Simulation summary

transition-state theory on r²SCAN+rVV10 run on α-cristobalite SiO2(101) with 4.9 single silanols per nm², etch step (*NH)(*O)2SiF + HF(g) + HF(g) → (*O)2SiF2···*NH2 + HF(g) (HF adding across the Si-N back bond, with a second HF as the proton's relay; NH in place of one of the site's O neighbours), 1.63 nm² cell (remark: this method missed its lab check on barriers; the products lie above the transition state) finished: log10 of the rate constant (s⁻¹) from the adsorbed state at 25 °C = 2.9, log10 of the rate constant (s⁻¹) from the adsorbed state at 250 °C = 6.7, log10 of the rate constant (s⁻¹) from the adsorbed state at 600 °C = 8.7
transition-state theory on HSE06-D3(BJ)//r²SCAN+rVV10 run on clean Si(001)-2×1, with its top three layers of Ge, reaction SiHCl3(g) → SiHCl2* + Cl* (dissociative adsorption; the two halves go to the two atoms of one dimer) at whichever two nearby dimer atoms give the lowest path (bare Ge and bare Ge), 2.36 nm² cell (remark: r2SCAN+rVV10 missed its lab check on barriers) finished: log10 of the rate constant in s⁻¹ from the adsorbed state at 800 °C = 9.7, log10 of the rate constant in s⁻¹ from the adsorbed state at 1000 °C = 10.0